A sheet of As was studied in DFT (LDA) (remark: doubtful: the cell's symmetry or starting geometry may have kept it from a lower structure), where its ionization energy equals 4.29 eV.

Within DFT (PBE), a (110) film of InSb (about 9 Å thick, with As for the outermost Sb) is found to have an ionization energy of 4.75 eV.

Within PBE+D3, the (11-20) surface of InGaAlP3 (P3m1) (7.9 Å film) is found to have an ionization energy of 5.48 eV.

the (100) TlBiSSe surface (No. 12) (22.6-Å-thick slab) was studied in DFT (PBE), where its ionization energy equals 4.19 eV.